{"compound": "perovskite (SrTiO3)_4 containing 3 substitutional Ba at Sr positions", "system": "lowest arrangement found, (001) film clamped to the lattice of SrRuO3, space group P4mm, pseudocubic axes a ≤ b, single domain at 0 K and fixed strain", "method": "r²SCAN+rVV10 with PBEsol's Born charges and ε∞", "remark": "this method missed its lab check; for one orientation of the dopants; the cell is polar, so this may be a frozen ferroelectric's response; omits the quantum motion that keeps real SrTiO3 non-polar", "large-signal out-of-plane permittivity over ±1 MV/cm": 26.2, "change in out-of-plane polarization from 0 to 1 MV/cm, for the stiffer sign of the field [μC cm⁻²]": 2.16, "stored energy density U (E = 1 MV/cm, out of plane, stiffer polarity) [J/cm³]": 1.03}
{"compound": "β-trisilicon tetranitride", "system": "Ag_i defect, spin state with total moment 0 μB for defect charge +1 and 1 μB for defect charge 0", "method": "r2SCAN", "remark": "such barriers missed their lab check, and real ones can be far lower", "ΔEb for e⁻ capture (Marcus), initial charge state +1 [eV]": 0.04}
{"compound": "amorphous InGaZnO4 (a-InGaZnO4)", "system": "O atom (bonded to 1 In and 2 Ga; 3.10 Å from the defect) at an O vacancy holding two H (charge +2; as one H on metal and a hydroxyl; the missing O was bonded to 1 In, 1 Ga and 1 Zn; nearest metals Zn at 1.9 Å, Ga at 2.0 Å, In at 2.5 Å, Ga at 2.7 Å and Ga at 3.1 Å)", "method": "LAK on r²SCAN geometries", "remark": "such values missed their lab check; a learned potential made the glass", "nuclear quadrupole coupling constant C_Q of ¹⁷O [MHz]": 2.98}
{"compound": "amorphous 4:2:3 indium-gallium-zinc oxide", "system": "O atom (bonded to 1 In, 1 Ga and 1 Zn; 3.36 Å from the defect) at interstitial H (charge -1; as a hydroxyl; nearest metals Zn at 2.7 Å, Ga at 2.7 Å, Zn at 2.7 Å, In at 2.8 Å and In at 3.0 Å)", "method": "r2SCAN", "remark": "such values missed their lab check; a learned potential made the glass; metals trap two of the electrons, and in HSE06 such forms are almost never as stable as charge +1; includes a lasting rearrangement of the glass", "nuclear quadrupole coupling constant C_Q of ¹⁷O [MHz]": 4.22, "quadrupole asymmetry parameter η": 0.59}
{"compound": "(0001) face of ruthenium with 25% of its hcp hollows filled by oxygen in a 2×2 superstructure", "system": "Br atom (bonded to 3 Ru of the surface; one of 2 alike) of reacted Br2 (split into 2 × Br (on Ru)), surface coverage 0.99 nm⁻²", "method": "PBEsol ΔSCF on r²SCAN+rVV10 geometries", "remark": "not checked against measurements; other products may be lower", "shift in the bromine 3d5/2 binding energy with respect to bromine bonded to bromine in gaseous Br2, once the adsorbate-free surface's work function is added [eV]": -3.12}
{"compound": "H2O2 + Al(OH)2(SbH2)(H2O) reaction yielding H2O + Al(OH)2(OSbH2)(H2O) in water", "system": "1 molar in pure water, molecules treated as undissociated, explicit solvent omitted", "method": "PBE0-D3(BJ)/SMD//B3LYP-D4", "remark": "checked against only a few measurements", "ΔG_rxn at 25 °C [kJ mol⁻¹]": -410.6}
{"compound": "OH-terminated α-Al2O3(0001) with 15.3 bridging OH nm⁻²", "system": "band of the O-H stretch of OH bonded to two Al (the higher in wavenumber of 2 such; 3 modes per cell) at the reacting site before the step O-H* + SiMe2(NMe2)2 → O-SiMe2(NMe2)* + HNMe2, computational cell 1.4 nm² in area", "method": "PBEsol", "remark": "not checked against measurements; rough, from few k-points", "integrated IR absorption intensity per cell, summed over both in-plane polarisations [km/mol]": 15}
{"compound": "B3 aluminium arsenide", "system": "Hf_Al defect, defect charge +1, conc. 1E20 cm-3, temp. 300 K, relaxation-time approx., w/o free-carrier scattering", "method": "PBEsol (partly with r²SCAN force constants) + T-matrix and Boltzmann transport", "remark": "the same calculation in r2SCAN missed its lab check on dopants that give free carriers; the defect's scattering is probably a little low", "ν at 50% cumulative κL [THz]": 2.3, "phonon mean-free-path threshold below which 50% of heat conduction occurs [nm]": 85}